Within DFT (r2SCAN), H interstitial at the (101) twin boundary in MnP-type NiSi (ground-state solute position, one solute per 1.01 nm² of boundary) is found to have a distance between the hydrogen solute and its closest nickel neighbor of 1.64 Å, a distance between the hydrogen solute and its closest silicon neighbor of 2.08 Å, a Bader charge of the H solute of -0.23 e and a H solute Voronoi volume of 9.1 Å^3.